carbon (C) in Fd-3m, cubic, point defect In_C, charge state +1, 2 unpaired electrons, free-carrier scattering neglected | HSE06 (partly with r²SCAN force constants) + T-matrix and Boltzmann transport (remark: the same calculation in r2SCAN missed its lab check on dopants that give free carriers; leaves out scattering by the defect's spin or reorientation; rough, as its spin state depends on the k-points) | lattice thermal conductivity at 300 K (1e17 defects/cm³) 2560 W/(m K) | lattice thermal conductivity at 300 K (1e18 defects/cm³) 2270 W/(m K) | lattice thermal conductivity at 300 K (1e19 defects/cm³) 1340 W/(m K) | lattice thermal conductivity at 300 K (1e20 defects/cm³) 395 W/(m K)
4H-carborundum, erbium on the carbon site, 4H polytype, Er displaced from the quasi-cubic C site into a vacancy-interstitial-like configuration, q = +3, defect density 1e20 cm^-3, without phonon-carrier scattering | PBEsol (partly with r²SCAN force constants) + T-matrix and Boltzmann transport (remark: the same calculation in r2SCAN missed its lab check on dopants that give free carriers; the defect's scattering is probably a little low; from a small supercell, whose images affect the defect strongly; sensitive to a small gap between the defect's levels) | lattice thermal conductivity at 300 K (perpendicular to c) 84.0 W/(m K) | lattice thermal conductivity at 300 K (along c) 85.0 W/(m K)
β-Si3N4 in P63/m, Fe on Si's site, charge -2, 4 unpaired electrons, no free-carrier scattering, 1e20 defects/cm³, averaged over directions | PBEsol (partly with r²SCAN force constants) + T-matrix and Boltzmann transport (remark: the same calculation in r2SCAN missed its lab check on dopants that give free carriers; leaves out scattering by the defect's spin or reorientation; may not be converged in the phonon mesh; this method makes the pure crystal's conductivity far too high; sensitive to a small gap between the defect's levels) | lattice thermal conductivity at 300 K (with only the defect's mass change) 124 W/(m K)
diamond cubic elemental silicon in Fd-3m, cubic, point defect Bi_Si, q = +1, no scattering by free electrons or holes | HSE06 (partly with r²SCAN force constants) + T-matrix and Boltzmann transport (remark: the same calculation in r2SCAN missed its lab check on dopants that give free carriers; rough, as it's largely extrapolated to long waves; from a small supercell, whose images affect the defect strongly) | lattice thermal conductivity at 300 K (1e21 defects/cm³) 16.9 W/(m K)
zinc-blende GeSi in F-43m, cubic, point defect B_Si, ordered cell, defect charge -1, defect density 1e20 cm⁻³, scattering by free carriers not included | HSE06 (partly with r²SCAN force constants) + T-matrix and Boltzmann transport (remark: the same calculation in r2SCAN missed its lab check on dopants that give free carriers; the real, disordered material conducts heat much less well) | lattice thermal conductivity at 300 K (free paths limited by boundaries to 20 nm) 9.38 W/(m K) | lattice thermal conductivity at 300 K (free paths limited by boundaries to 100 nm) 23.4 W/(m K) | lattice thermal conductivity at 300 K (free paths limited by boundaries to 1000 nm) 55.4 W/(m K)
wurtzite gallium mononitride, point defect H_N, 1×10²⁰ cm⁻³ neutral defects, hydrogen relaxed off-site into a vacancy–interstitial-like configuration, averaged over crystal directions | r²SCAN + T-matrix and Boltzmann transport (remark: this method missed its lab check) | lattice thermal conductivity at 300 K (with only the defect's mass change) 236 W/(m K) | lattice thermal conductivity at 300 K (with only the defect's force-constant change) 75.4 W/(m K)
m-hafnium(IV) oxide, point defect Mo_Hf, charge state +2, free-carrier scattering neglected, directionally averaged | HSE06 (partly with r²SCAN force constants) + T-matrix and Boltzmann transport (remark: the same calculation in r2SCAN missed its lab check on dopants that give free carriers; the defect's scattering is probably a little low; the host's anharmonic force constants fit less well than usual) | lattice thermal conductivity at 300 K (1e17 defects/cm³) 13.1 W/(m K) | lattice thermal conductivity at 300 K (1e18 defects/cm³) 13.0 W/(m K) | lattice thermal conductivity at 300 K (1e19 defects/cm³) 12.9 W/(m K) | lattice thermal conductivity at 300 K (1e20 defects/cm³) 11.5 W/(m K) | lattice thermal conductivity at 300 K (1e21 defects/cm³) 7.12 W/(m K)
zinc-blende aluminium arsenide, point defect Li_Al, -2 charge state, 1 × 10²⁰ defects per cm³, excluding phonon scattering by free carriers | HSE06 (partly with r²SCAN force constants) + T-matrix and Boltzmann transport (remark: the same calculation in r2SCAN missed its lab check on dopants that give free carriers; the defect's scattering is probably a little low; the change in the bonds probably reaches beyond the atoms calculated) | lattice thermal conductivity at 300 K (with only the defect's force-constant change) 37.1 W/(m K)